{"formula": "Rh6B2P", "sg": "C2/m, #12", "xc": "DFT (r2SCAN)", "volume [Å³/atom]": 12.7}
{"formula": "Cs3Rb2KH6", "sg": "C2/m, #12", "xc": "r²SCAN+rVV10", "volume [Å³/atom]": 27.8}